First-principles data

According to HSE06 hybrid DFT, a neutral Hf vacancy in HfTiZn2 (Fm-3m) (32-atom cell) has a density of states within about 0.4 eV of the Fermi energy of 0.466 states/eV per atom. According to DFT-LDA, a cadmium atom occupying an aluminum lattice site (Cd_{Al}) in Al2MgO4 (Cmcm) (sublattice concentration 1/20) has a total magnetic moment per cell of 1 Bohr magnetons and a maximum atom-resolved spin moment of 0.268 Bohr magnetons. At the DFT-LDA level, Na substituting for Sn in L12 Ni3Sn (Pm-3m) (1 in 8) (remark: doubtful: it includes the strain energy of another functional's geometry) shows a ΔE_sub of 3.2 eV. According to optB88-vdW, CuInTe2 (I-42d) has a theoretical HOMO-LUMO gap of 0.000 eV. At the optB86b-vdW level, neutral interstitial hydrogen (H_{i}) in ordered Cs0.5Na0.5C (Pbcm) (cell size N_atoms = 32) (remark: doubtful: the moment doesn't fit the electron count, so bands are partly filled on this k-mesh) shows a total magnetic moment per cell of 0.884 Bohr magnetons and a maximum atom-resolved spin moment of 0.075 Bohr magnetons. At the r2SCAN meta-GGA level, Zn substituting for Bi in BiFeO3 (R-3) (1 in 8) shows a total magnetic moment per cell of 0.996 Bohr magnetons and a maximum atom-resolved spin moment of 4.035 Bohr magnetons. At the r2SCAN+D3(BJ)-ATM level, a tantalum atom occupying a silver lattice site (Ta_{Ag}) in chalcopyrite InAgS2 (sublattice concentration 1/10) (remark: doubtful: the moment doesn't fit the electron count, so bands are partly filled on this k-mesh) shows a total magnetic moment per cell of 1.259 Bohr magnetons and a maximum atom-resolved spin moment of 0.526 Bohr magnetons. At the vdW-DF2 level, the (311) facet of cuprite (Cu2O) (5.1 Å slab) shows an E_vac − E_CBM of 5.0 eV. Experimentally, Cu2O (cuprite, Pn-3m) has an electron affinity of 3.1 eV (300 K, approximate). According to PBEsol+D3(BJ), a selenium atom occupying a bromine lattice site (Se_{Br}) (4-fold site) in RbBr2Cl (P-1) (sublattice concentration 1/12) (remark: doubtful: it includes the strain energy of another functional's geometry) has a ΔE_sub of 1.6 eV. At the HSE06 hybrid DFT level, Pb substituting for Mg (6-fold site) in SrMg5 (P6/mmm) (1.67% Pb) shows a density of states within about 0.4 eV of the Fermi energy of 0.483 states/eV per atom. According to HSE06 hybrid DFT, ordered GaP0.4Sb0.6(100) (Imm2) (6.2 Å slab) has an E_vac − E_CBM of 4.6 eV. According to rVV10, an isolated sheet of PtSn2S6 (C2/m) (thickness 1 layer) has an E_vac − E_CBM of 5.1 eV. At the HISS level, PdCs2Te2(100) (Immm) (6.1 Å slab) (remark: doubtful) shows a work function of 2.8 eV. At the r2SCAN meta-GGA level, a boron atom occupying a germanium lattice site (B_{Ge}) in tetragonal GeO2 (25% B-doped) shows a total magnetic moment per cell of 1 Bohr magnetons and a maximum atom-resolved spin moment of 0.324 Bohr magnetons. According to PBEsol+U, tetragonal scheelite VBiO4(101) (4.7 Å slab) has an E_vac − E_VBM of 6.5 eV. At the r2SCAN meta-GGA level, neutral antisite nickel on the silicon sublattice (Ni_{Si}) (site 7 of 8) in NiPtTi6Si8 (Pm) (supercell size: 32 atoms, reference: pure elements) shows a defect formation energy of -0.1 eV.